Computed values

RPBE on rescaled r2SCAN geometries gives an unsupported nanowire of diameter 1.3 nm with its axis along [111], made of cubic rhodium silicide in P213, cubic (84 atoms per unit cell, composition Rh42Si42, T = 300 K, transport along the wire axis) (remark: not checked against measurements; partly reconstructed from the ideal cut) a ballistic conductance (Fermi level shifted by -0.2 eV) of 1.41 G₀, a ballistic conductance (Fermi level shifted by -0.1 eV) of 1.74 G₀, a ballistic conductance (Fermi level shifted by +0.1 eV) of 1.88 G₀ and a ballistic conductance (Fermi level shifted by +0.2 eV) of 1.75 G₀.
harmonic transition-state theory on optB88-vdW//rev-vdW-DF2 predicts that the dissociation of adsorbed CH3CHCHC into adsorbed CH2CHCHC and H on Pt(111) (remark: the same calculation in rev-vdW-DF2 missed its lab check on barriers; the barrier may be too low, as DFT didn't follow the whole path) has a log10 of the forward rate constant in s⁻¹ (200 °C) of 6.6, a log10 of the forward rate constant in s⁻¹ (300 °C) of 7.8, a log10 of the forward rate constant in s⁻¹ (400 °C) of 8.7 and a log10 of the backward rate constant in s⁻¹ (300 °C, per site at unit coverages) of 7.6.
CCSD(T)//ωB97X-D3(BJ) predicts that the gas-phase dissociative electron attachment e⁻ + GeEtCl3 → GeCl3 + C2H5⁻ (remark: not checked against measurements) has a thermochemical threshold energy at 0 K of 3.58 eV.
optB88-vdW//rev-vdW-DF2 predicts that HCl adsorbed on Ni-terminated δ-Ni2Si(100) (axes b < a < c) precovered with 15.3 Si per nm² (1.05 nm² cell) (remark: the same calculation in rev-vdW-DF2 missed its lab check on clean surfaces; an adsorbed state may be short-lived; it binds differently on the clean surface) has a change in adsorption energy from the clean surface (positive if weaker) of 0.08 eV.
PBEsol gives W diffusion along the coincidence-site-lattice interface between Ru(0001) and N-terminated TiN(111) (coincidence-site match of 16:13 surface cells, θ = 13.9°, TiN strain 0.3%, 0.3%) (remark: the same calculation in r2SCAN missed its lab check; an idealized interface) a migration barrier of the pair of substitutional W and a vacancy on Ru sites (along [2-1-10]) of 2.93 eV and a migration barrier of the pair of substitutional W and a vacancy on Ru sites (along [01-10]) of 2.93 eV.
r2SCAN+rVV10 gives SrTiO3(001) (tetragonal, TiO2-terminated), starting from the bare surface, with 5.0 O per square nanometre exchanged for 2 Br apiece (1.21 nm² supercell) (remark: a rebuilt layer, which a real surface needn't reach) a mean Bader charge before the modification (surface Ti bonded to 1 Br of the added atoms) of 2.31 e, a mean Bader charge after the modification (surface Ti bonded to 1 Br of the added atoms) of 2.30 e, a mean length of the intact back bonds to O before the modification (surface Ti bonded to 1 Br of the added atoms) of 1.940 Å and a mean length of the intact back bonds to O after the modification (surface Ti bonded to 1 Br of the added atoms) of 1.934 Å.
B3LYP-D4/C-PCM predicts that the oxidative reaction between the HO2⁻ ion and the Si–H bond of SiH(SiH3)F–H (a molecular model of silicon) in aqueous medium (3 additional explicit water molecules, 1 M etchant, stepwise oxidation) (remark: this method missed its lab check) has a Gibbs energy rise at 25 °C (between the two points that set ωB97M-V's barrier) of 51.2 kJ/mol.
harmonic transition-state theory on RPBE//rev-vdW-DF2 gives Ni(CH3)Cl* → NiCl* + CH3* on Al-terminated NiAl(100) (remark: the saddle has no imaginary mode on a rigid slab) a log10 of the forward rate constant in s⁻¹ (200 °C) of 8.5, a log10 of the forward rate constant in s⁻¹ (300 °C) of 9.3, a log10 of the forward rate constant in s⁻¹ (400 °C) of 9.9 and a log10 of the backward rate constant in s⁻¹ (300 °C, per site at unit coverages) of 5.8.
rev-vdW-DF2 gives an ordered monolayer of the sulfonic acid C18H38O3S (R-SO3H → RSO3* + ½ H2, R = octadecyl) on clean silver (111) surface (molecular coverage 4.63 nm⁻², 1 per periodic cell) (remark: this kind of calculation missed its lab check; such tilts were far too large) a tilt of the tails from the surface normal of 38 degrees.
r2SCAN predicts that C on N's site with added H near the interface of SiO2 on the polar faces of GaN (3.9 Å into the GaN from interface 1, the Ga face, (0001), of GaN against SiO2) (remark: one site in one model; this method missed its lab check) has a C-H bond length (charge state 0) of 1.094 Å, a harmonic C-H stretch wavenumber (charge state 0) of 3019 cm-1, an anharmonic C-H stretch wavenumber (charge state 0) of 2886 cm-1, a harmonic C-D stretch wavenumber (charge state 0) of 2216 cm-1 and an anharmonic C-D stretch wavenumber (charge state 0) of 2144 cm-1.
HSE06 predicts that a Cl substitutional on C neighboring a Be substitutional on Si in 4H-silicon carbide (4H, charge state 0, S = 1/2, hexagonal C and quasi-cubic Si sites, approximately C1 symmetry) has a net spin on all the Be atoms of 0.00 electrons, a net spin on all the C atoms of 0.28 electrons, a net spin on all the Cl atoms of 0.02 electrons and a net spin on all the Si atoms of 0.70 electrons.
TASK gives an O vacancy near the amorphous Al2O3/β-Ga2O3(-201) interface (3-coordinated site (all Al) in amorphous Al2O3, 3.4 Å away from interface 1) (remark: one site in one model; a metastable level in HSE06; a lower structure may be missing; the same calculation in HSE06 missed its lab check) a transition level above valence band of β-Ga2O3 (+2/+1) of 3.85 eV.
transition-state theory on r2SCAN+rVV10 gives the reaction Si-H* + Si3H8 → Si-SiH2(SiH3)* + SiH4 (ligand exchange on a hydrogen-ended surface) on H-terminated Si(100)-(2×1) with one H per dimer atom (cell area 1.18 nm²) (remark: not checked against measurements) a log10 of the rate of crossing the barrier in s⁻¹ (from the gas at 1 Torr, per free site, 100 °C) of -24.3, a log10 of the rate of crossing the barrier in s⁻¹ (from the gas at 1 Torr, per free site, 200 °C) of -19.1, a log10 of the rate of crossing the barrier in s⁻¹ (from the gas at 1 Torr, per free site, 300 °C) of -15.8, a log10 of the rate of crossing the barrier in s⁻¹ (from the gas at 1 Torr, per free site, 400 °C) of -13.4, a log10 of the rate constant of crossing the barrier in s⁻¹ (from the adsorbed state, 100 °C) of -17.7 and a log10 of the rate constant of crossing the barrier in s⁻¹ (from the adsorbed state, 200 °C) of -11.5.
HSE06 gives the Σ9 (771)/(-5-57)[1-10] asymmetric tilt grain boundary in rock-salt MgO (remark: not checked against measurements) a grain boundary energy of 2.600 J/m².
PW6B95-D3(BJ)//ωB97X-D3(BJ) predicts that the reactant complex of the gas-phase abstraction Pt(CH3)3Cp + NH2 → Pt(CH2)(CH3)2Cp + NH3 (doublet) (remark: not checked against measurements) has an enthalpy at 298 K relative to the separated reactants of -8.9 kJ/mol.
r2SCAN gives Zn2SnO4 (P4122) doped to 1.5×10²¹ cm⁻³ with Si on the Sn sublattice (12.5% of sites) (neutral dopants arranged periodically, fixed undoped r2SCAN cell, without spin-orbit interaction) (remark: not checked against measurements) a dopant scattering potential for electrons (rms matrix element times cell volume, between states 0.81 Å⁻¹ apart and 1.69 eV from the band edge) of 39 eV Å³.